Computed values

Cu₂HgBeO₅ in C2/m, no. 12 by r2SCAN+rVV10 -> net magnetic moment μ 0.00 Bohr magnetons per atom